Simulation summary

the gas-phase dissociation AlH(NCO) → AlH + NCO was studied in B2GP-PLYP-D3(BJ)//ωB97X-D3(BJ) (remark: not checked against measurements), where its energy required to break the bond at T = 0 K equals 3.97 eV.